Calculations on the band of the bend of OH bonded to Si (one mode per cell) at the reacting site after the step O-HfCl3* + MeOH → O-HfCl2(OMe)* + HCl (earlier: HfCl4 binds at O-H and loses Cl as HCl) on α-cristobalite SiO2(101) slab bearing 4.9 single silanols (≡Si-OH) per square nanometer of surface (A_cell = 1.6 nm²) with DFT (PBEsol) (remark: not checked against measurements; the product may have lower forms) yield an infrared intensity (per cell, field normal to the surface) of 0.9 km/mol.

Calculations on the dissociation of adsorbed RuF4 into adsorbed RuF3 and F on the Al/Ru-terminated RuAl(110) surface with harmonic transition-state theory on r²SCAN+rVV10//rev-vdW-DF2 (remark: the same calculation in rev-vdW-DF2 missed its lab check on barriers; the energy of spin polarization is rev-vdW-DF2's; the slab's lower magnetic state isn't used) yield a log10 of the forward rate constant in s⁻¹ (200 °C) of 8.4, a log10 of the forward rate constant in s⁻¹ (300 °C) of 9.2 and a log10 of the forward rate constant in s⁻¹ (400 °C) of 9.7.

Calculations on the elementary step (CH3)2NNH2* → N(CH3)2* + NH2* on the Rh(111) surface precovered by acetylacetonate (1.9 per nm²) (1.57 nm² cell, acac: acetylacetonate) with harmonic transition-state theory on rev-vdW-DF2 (remark: this method missed its lab check on clean surfaces' barriers; any barrier to entering the layer is left out; may be too fast, as any rise to the separated fragments isn't counted) yield a log10 of the reaction probability per collision from the gas (300 °C, if the layer doesn't block it) of 0.0.

Calculations on the reaction TiCpCl3* → TiCpCl2* + Cl* on Si-terminated C54-TiSi2(111) precovered with 3.7 N(CH3)2 per nm² (lateral cell area: 1.36 nm²) with harmonic transition-state theory on RPBE//rev-vdW-DF2 (remark: the layer rearranges into a higher form than its reference, and a lower one may exist; may be too fast, as any rise to the separated fragments isn't counted) yield a log10 of the reaction probability per collision from the gas (300 °C, if the layer doesn't block it) of -17.9.